DFT results

According to HISS, V_Ge near the fully strained Si₀.₅Ge₀.₅/Si(001) heterointerface (2.1 Å into the Si0.5Ge0.5 from interface 1, at a site bonded to 4 Si) (remark: one site in one model; a nearby site is lower; a lower state of another sort isn't counted; not converged with the cell's size; the same calculation in HSE06 missed its lab check) has an effective Hubbard correlation energy U of the defect at charge -1 of 0.15 eV. According to DFT-r2SCAN, a near-interface carbon interstitial in SiO₂/4H-SiC(1-100) (1.2 Å into the amorphous SiO2 from interface 2, bonded to 1 C + 3 Si at charge +2, bonded to 4 Si at charge -2) (remark: one site in one model; includes a wider rearrangement of the stack; the defect moves or rebonds away from this site; not converged with the cell's size; the same calculation in HSE06 missed its lab check) has an effective Hubbard correlation energy U of the defect at charge 0 of 0.44 eV and an effective Hubbard correlation energy U of the defect at charge -1 of 1.46 eV. At the TASK level, interstitial O near the a-HfO₂/a-SiO₂ interface (6.0 Å into the amorphous HfO2 from interface 1, bonded to 2 O at charge +2, bonded to 3 Hf at charge -2) (remark: one site in one model; the same calculation in HSE06 missed its lab check) shows an effective Hubbard correlation energy U of the defect at charge +1 of 0.06 eV. At the TASK level, interstitial H near the interface of amorphous Al2O3 on ZnO(11-20) (2.7 Å into the amorphous Al2O3 from interface 1, bonded to 1 O at charge +1, bonded to 2 Al at charge -1) (remark: one site in one model; not converged with the cell's size; the same calculation in HSE06 missed its lab check) shows an effective Hubbard correlation energy U of the defect at charge 0 of -5.03 eV. At the DFT-HSE06 level, interstitial O near SiO₂ on polar Al₀.₂₅Ga₀.₇₅N faces (5.1 Å into the Al0.25Ga0.75N from interface 2, the N face, (000-1), of Al0.25Ga0.75N against SiO2, bonded to 2 Al + 2 Ga at charge +2, bonded to 3 Al at charge -2) (remark: one site in one model; not converged with the cell's size; this method missed its lab check) shows an effective Hubbard correlation energy U of the defect at charge -1 of -1.15 eV. At the DFT-r2SCAN level, self-trapped holes (a peroxide at charge +2) in amorphous In-Ga-Zn oxide (In:Ga:Zn = 2:3:1) (on atoms within a few Å of an O site at the top of the valence band, originally bonded to Ga at 1.90 Å, Zn at 1.96 Å, In at 2.09 Å) (remark: a learned potential made the glass; not checked against measurements, and a related check on crystals missed; a single hole may be bound too weakly; one site in one model; the holes would rather be in the valence band) shows an effective U parameter (correlation energy) of -0.71 eV. According to HISS, a near-interface V_Si at SiO₂/relaxed Si₀.₇₅Ge₀.₂₅(001) (3.8 Å into the Si0.75Ge0.25 from interface 1, at a site bonded to 1 Ge + 3 Si) (remark: one site in one model; includes a wider rearrangement of the stack; the carrier is trapped on other atoms nearby; its rebonding leaves an atom further out short of a bond; the defect moves or rebonds away from this site; not converged with the cell's size; the same calculation in HSE06 missed its lab check) has an effective Hubbard correlation energy U of the defect at charge -1 of -0.25 eV. According to DFT-HSE06, O interstitial in amorphous InGaZnO₄ (at a site where it rests at charge 0 as a peroxide ion, with O bonded to Ga at 1.87 Å, Zn at 2.24 Å, and O bonded to Zn at 2.02 Å, Zn at 2.17 Å, In at 2.31 Å) (remark: a learned potential made the glass; not checked against measurements, and a related check on crystals missed; a single hole may be bound too weakly; one site in one model; includes a lasting rearrangement of the glass) has an effective U parameter (correlation energy) of -0.67 eV. At the DFT-HSE06 level, an O vacancy near the interface of orthorhombic HfO₂(100) on amorphous Al₂O₃ (0.1 Å into the amorphous Al2O3 from interface 2, at a site bonded to 2 Al + 2 Hf) (remark: one site in one model; a lower structure may be missing; this method missed its lab check) shows an effective Hubbard correlation energy U of the defect at charge +1 of -0.32 eV. According to DFT-HSE06, oxygen vacancy near the Al₂O₃/Si(001) interface (6.7 Å into the amorphous Al2O3 from interface 2, the lower (001) face of Si against Al2O3, at a site bonded to 3 Al) (remark: one site in one model; a lower structure may be missing; this method missed its lab check) has an effective Hubbard correlation energy U of the defect at charge +1 of 0.11 eV. At the DFT-r2SCAN level, phosphorus vacancy near the heterointerface of pseudomorphic In₀.₅Ga₀.₅P grown on GaAs(001) (0.7 Å into the In0.5Ga0.5P from interface 1, at a site bonded to 3 Ga + 1 In) (remark: one site in one model; includes a wider rearrangement of the stack; not converged with the cell's size; the same calculation in HSE06 missed its lab check) shows an effective Hubbard correlation energy U of the defect at charge -2 of 0.02 eV. According to DFT-HSE06, a missing indium atom near the interface of In₀.₅Ga₀.₅As coherently grown on InP(001) (5.1 Å into the In0.5Ga0.5As from interface 1, at a site bonded to 4 As) (remark: one site in one model; the defect moves or rebonds away from this site; not converged with the cell's size; this method missed its lab check) has an effective Hubbard correlation energy U of the defect at charge +2 of -0.51 eV, an effective Hubbard correlation energy U of the defect at charge +1 of 1.05 eV and an effective Hubbard correlation energy U of the defect at charge 0 of -0.51 eV.